{"formula": "BaTiO₃ (perovskite, 8 f.u. cell, 6 Ca in place of Ba)", "case": "1 SQS cell, unstressed, sp. gr. P42mc, apc ≤ bpc ≤ cpc, monodomain, 0 K, const. strain", "xc": "r2SCAN+rVV10 with PBEsol's Born charges and ε∞", "remark": "this method missed its lab check; the perovskite cell's tilts and polarity may come from its cation order; the cell is polar, so this may be a frozen ferroelectric's response", "isotropic average of the static dielectric tensor": 154, "static k-value in the a direction": 212, "static dielectric constant along b": 212, "static permittivity parallel to the c axis": 37.3}
{"formula": "the gas-phase dissociative electron attachment e⁻ + W(C6H6)(CO)3 → W(CO)3⁻ + C6H6", "xc": "r2SCAN-D4//ωB97X-D3(BJ)", "remark": "not checked against measurements", "thermochemical threshold at 0 K [eV]": 1.33}
{"formula": "F on O's site in amorphous In2O3", "case": "at an O site originally bonded to In at 2.12 Å, In at 2.12 Å, In at 2.18 Å, In at 2.25 Å", "xc": "DD-PBE0", "remark": "a learned potential made the glass; not checked against measurements; one site in one model", "ΔE for filling V_O with ½F₂ (q = 0 → +1, EF = E_CBM, negative if favorable) [eV]": -4.59, "ΔE for filling V_O with ½F₂ (q = +2 → +1, EF = E_CBM, negative if favorable) [eV]": -4.45}
{"formula": "hcp Ru", "sg": "P63/mmc", "case": "Si on Ru's site", "xc": "DFT-PBEsol", "remark": "this method missed its lab check", "trace of the relaxation volume tensor [Å^3]": -0.9, "formation energy sensitivity to equibiaxial tensile strain in the (001) plane, ∂E_form/∂ε [meV/%]": 46, "formation energy change per unit tensile strain under [100] uniaxial stress [meV/%]": 17}
{"formula": "interstitial H in amorphous InGaZnO4 of low density (5.24 g/cm³)", "case": "mean over sites", "xc": "DD-PBE0 + transition-state theory with r2SCAN prefactors", "remark": "a learned potential made the glass; not checked against measurements; in r2SCAN it would probably ionise first at some sites; a larger cell would probably lower r2SCAN's barrier at some sites", "log10 of the hop rate (s⁻¹) for the lowest-barrier jump of metal-bound H to form a hydroxyl, charge state -1, 100 °C": -2.3, "log10 of the hop rate (s⁻¹) for the lowest-barrier jump of metal-bound H to form a hydroxyl, charge state -1, 250 °C": 2.1, "log10 of the hop rate (s⁻¹) for the lowest-barrier jump of metal-bound H to form a hydroxyl, charge state -1, 400 °C": 4.7}
{"formula": "*HCOOH → *COOH + *H on CH₂CHCH₂*-precovered Mo(110), 2.7 CH₂CHCH₂* nm⁻²", "case": "simulation cell of 1.12 nm² in the surface plane", "xc": "r2SCAN+rVV10//rev-vdW-DF2", "remark": "the same calculation in rev-vdW-DF2 missed its lab check on clean surfaces' barriers", "energy barrier for the surface reaction from the adsorbed initial state [eV]": 0.13, "Ea,rev (from separately adsorbed products) [eV]": 1.00, "ΔEa,app (covered − clean), with gas-phase reference states [eV]": 0.15}
{"formula": "amorphous SiO2 with 2.1 OSiMe3 and 2.1 OH per nm²", "case": "etch step (*O)3Si(OH) + HF(g) → (*O)2SiF(OH) + *OH (HF breaking the Si-O back bond), at the Si that starts bonded to O at 1.60, O at 1.61, O at 1.62 and O at 1.65 Å, whose 1.60 Å bond breaks, 1.45 nm² cell", "xc": "r2SCAN+rVV10", "remark": "not checked against measurements; one patch of a glass that a learned potential made; one site of one small amorphous model", "binding energy of the reactant to the surface (negative if bound) [eV]": -0.48, "energy of reaction (infinitely separated reactants to product) [eV]": 0.45, "ΔEr for the best of the sites examined (separated reactants to product) [eV]": -0.71}
{"formula": "gaseous SiMe3(iBu)", "case": "name: isobutyltrimethylsilane", "xc": "ωB97M-V//ωB97X-D3(BJ)", "ΔE_relax (cation, neutral geometry → cation geometry) [eV]": -0.98}
{"formula": "gas-phase dissociative ionization e⁻ + GeH2Et2 → GeH2Et⁺ + C2H5 + 2 e⁻", "xc": "CCSD(T)//ωB97X-D3(BJ)", "remark": "not checked against measurements", "thermochemical threshold at 0 K [eV]": 10.45}
{"formula": "the reaction 1/2 [RhCl(PF3)2]2(g) + 1/2 chd(g) → Rh(s) + 1/2 C6H6(g) + 2 PF3(g) + HCl(g)", "case": "chd: 1,3-cyclohexadiene", "xc": "RPBE//rev-vdW-DF2", "remark": "this method missed its lab check, putting depositions too far uphill", "ΔE_elec of reaction [eV]": 0.78, "reaction free energy at 200 °C with each gas at 1 bar [eV]": -1.27, "reaction free energy at 300 °C with each gas at 1 bar [eV]": -1.64, "reaction free energy at 400 °C with each gas at 1 bar [eV]": -2.01}
{"formula": "gas-phase protolysis MoOCl4 + CH3CH(CH3)OH → MoO(CH3CH(CH3)O)Cl3 + HCl", "xc": "ωB97M-V//ωB97X-D3(BJ)", "remark": "this method missed its lab check on activation energies", "enthalpy of the singlet transition state relative to the separated reactants at 298 K [kJ mol⁻¹]": -6.7}
{"formula": "a shorted capacitor of tetragonal (P4mm) BaTiO3 (001) between SrO-ended SrRuO3(001) electrodes", "case": "17 cation planes thick, ending in TiO2, cubic perovskite SrRuO3 strained to fit the film, abrupt single-domain model, with Zr in place of all the outermost cations at its top interface, polarized away from the top interface, at the interface that the polarization points away from", "xc": "r2SCAN+rVV10", "remark": "not checked against measurements", "distance between the film's outermost cation plane and the first electrode plane [Å]": 2.16, "out-of-plane buckling of the electrode's atomic layer adjacent to the film [Å]": 0.06, "net charge of the nearer electrode half by Bader partitioning, normalised to interface area [e/nm²]": 1.42, "average Bader charge of the film's outermost O atoms [e]": -1.38, "maximum height of the film's O atoms above its outermost cation plane [Å]": 0.23}